First-principles data

transition-state theory on optB88-vdW//r²SCAN+rVV10 predicts that the reaction BuSH → SBu* + H* (by S-H scission, opening one of the surface's Si-O bonds; BuSH = butanethiol) on α-cristobalite SiO$_{2}$(101) surface with 4.9 Cl atoms per nm² (1.63 nm² supercell, gas pressure 10 Pa) (remark: r2SCAN+rVV10 missed its lab check on sticking probabilities; a lower path may exist; with estimated vibrations) has a log10 of the rate constant of the reaction from the adsorbed state in s⁻¹ (250 °C) of -8.5.
transition-state theory on optB88-vdW//r²SCAN+rVV10 gives the reaction Hf(NEtMe)4 → Hf(NEtMe)3* + NEtMe* (Hf(NEtMe)4 = tetrakis(ethylmethylamido)hafnium) at a full inhibitor layer of acetic acid (bound by AcOH → C2H3O2* + ½ H2; 6.7 per nm²), less one molecule per cell, on bare Cu(111) (1.48 nm² cell, gas at 10 Pa) (remark: not checked against measurements; the inhibitors move aside, over an unknown barrier; with estimated vibrations) a log10 of the rate constant of the reaction from the adsorbed state in s⁻¹ (250 °C) of -1.5.
transition-state theory on rev-vdW-DF2//r²SCAN+rVV10 gives the reaction [C4H7O]* + RuCp2 → C5H5* + [C4H7O]Ru(C5H5)* (RuCp2 = bis(cyclopentadienyl)ruthenium) at a full inhibitor layer of butanal (bound by butanal → C4H7O* + ½ H2; 5.6 per nm²) on TiN(100) (clean surface) (1.78 nm² supercell, gas pressure 10 Pa) (remark: not checked against measurements; from a constrained structure, not a true saddle; its electronic state is in doubt; with estimated vibrations) a log10 of the rate constant of the reaction from the adsorbed state in s⁻¹ (250 °C) of -42.2.
transition-state theory on HSE06-D3(BJ)//r²SCAN+rVV10 predicts that the reaction N-H* + HfCl4 → N-HfCl3* + HCl at a full inhibitor layer of butyltrihydroxysilane (bound by Si(nBu)(OH)3 + NH2* → SiC4H11O3* + NH3; 3.4 per nm²) on a-Si$_{3}$N$_{4}$ with 4.3 NH$_{2}$/nm² and 4.3 NH/nm² (1.16 nm² supercell, gas pressure 10 Pa) (remark: not checked against measurements; an unconfirmed saddle; its edge-sharing tetrahedra may be unusually reactive; one patch of a glass that a learned potential made; the slab has a lower form; with estimated vibrations) has a log10 of the rate constant of the reaction from the adsorbed state in s⁻¹ (250 °C) of -8.9.
transition-state theory on rev-vdW-DF2//r²SCAN+rVV10 gives the reaction O-[C4H12NSi]* + HfCl4 → O-HfCl3* + [C4H12NSi]Cl* at a full inhibitor layer of bis(dimethylamino)dimethylsilane (bound by SiMe2(NMe2)2 + H* → SiC4H12N* + C2H7N; 2.3 per nm²), less one molecule per cell, on hydroxylated m-ZrO$_{2}$($\bar{1}$11) with 4.5 bridging OH/nm² (1.33 nm² supercell, gas pressure 10 Pa) (remark: not checked against measurements; with estimated vibrations) a log10 of the rate constant of the reaction from the adsorbed state in s⁻¹ (250 °C) of -10.2.
transition-state theory on ωB97M-V//r²SCAN+rVV10 predicts that the reaction MoOF4 → MoOF3* + F* on a-Ta$_{2}$O$_{5}$ with a surface OH coverage of 4.7 per nm² (1.27 nm² supercell, gas pressure 10 Pa) (remark: r2SCAN+rVV10 missed its lab check on sticking probabilities; includes a surface proton's move; one patch of a glass that a learned potential made; the slab has a lower form; with estimated vibrations) has a log10 of the rate constant of the reaction from the adsorbed state in s⁻¹ (250 °C) of 7.8.
transition-state theory on HSE06-D3(BJ)//r²SCAN+rVV10 predicts that the reaction MoCl5 → MoCl4* + Cl* at a full inhibitor layer of aniline (bound by aniline + OH* → C6H6N* + H2O; 2.7 per nm²) on amorphous MoO3 with 4.1 OH per nm² (a model of molybdenum's native oxide) (1.46 nm² cell, gas at 10 Pa) (remark: not checked against measurements; a structure isn't fully relaxed; from a constrained structure, not a true saddle; one patch of a glass that a learned potential made; with estimated vibrations) has a log10 of the rate constant of the reaction from the adsorbed state in s⁻¹ (400 °C) of 11.1.
transition-state theory on HSE06-D3(BJ)//r²SCAN+rVV10 predicts that the reaction Hf(OiPr)4 → Hf(OiPr)3* + OiPr* (Hf(OiPr)4 = tetraisopropoxohafnium) on a-WO$_{3}$ surface (4.1 OH nm⁻²) representing the native oxide of tungsten (1.46 nm² supercell, gas pressure 10 Pa) (remark: r2SCAN+rVV10 missed its lab check on sticking probabilities; one patch of a glass that a learned potential made; with estimated vibrations) has a log10 of the rate constant of the reaction from the adsorbed state in s⁻¹ (250 °C) of 9.0.
transition-state theory on optB88-vdW//r²SCAN+rVV10 predicts that the reaction HfCp(NMe2)3 → Hf(C5H5)(NMe2)2* + NMe2* (HfCp(NMe2)3 = (cyclopentadienyl)tris(dimethylamido)hafnium) at a full inhibitor layer of acetic acid (bound by AcOH → C2H3O2* + ½ H2; 7.6 per nm²) on bare Ru(0001) surface (1.57 nm² supercell, gas pressure 10 Pa) (remark: not checked against measurements; a structure isn't fully relaxed; a surface atom is drawn up, over an unknown barrier; from a constrained structure, not a true saddle; with estimated vibrations) has a log10 of the rate constant of the reaction from the adsorbed state in s⁻¹ (250 °C) of -57.9.
transition-state theory on ωB97M-V//r²SCAN+rVV10 predicts that the reaction Mo(CO)6 → Mo(CO)5* + CO at a full inhibitor layer of ethanol (bound by EtOH + OH* → C2H5O* + H2O; 5.4 per nm²), less one molecule per cell, on a-Al$_{2}$O$_{3}$ with a surface OH coverage of 7.2 per nm² (1.11 nm² supercell, gas pressure 10 Pa) (remark: not checked against measurements; an unconfirmed saddle; one patch of a glass that a learned potential made; the slab has a lower form; with estimated vibrations) has a log10 of the rate constant of the reaction from the adsorbed state in s⁻¹ (250 °C) of -18.9.
transition-state theory on rev-vdW-DF2//r²SCAN+rVV10 gives the reaction SiMe3(NHSiMe3) → Si2C5H16N* + CH3* (SiMe3(NHSiMe3) = hexamethyldisilazane) on bare W(110) (1.13 nm² cell, gas at 10 Pa) (remark: this method missed its lab check on sticking probabilities; with estimated vibrations) a log10 of the rate constant of the reaction from the adsorbed state in s⁻¹ (250 °C) of 7.7.
transition-state theory on rev-vdW-DF2//r²SCAN+rVV10 gives the reaction O-H* + Hf(NEtMe)4 → O-Hf(NEtMe)3* + HNEtMe (Hf(NEtMe)4 = tetrakis(ethylmethylamido)hafnium) at a full inhibitor layer of acetic acid (bound by AcOH + OH* → C2H3O2* + H2O; 6.7 per nm²), less one molecule per cell, on amorphous HfO2 with 6.7 OH per nm² (1.19 nm² cell, gas at 10 Pa) (remark: not checked against measurements; a surface atom is drawn up, over an unknown barrier; crowded by its periodic images; from a constrained structure, not a true saddle; one patch of a glass that a learned potential made; the true top may be higher; with estimated vibrations) a log10 of the rate constant of the reaction from the adsorbed state in s⁻¹ (250 °C) of 3.8.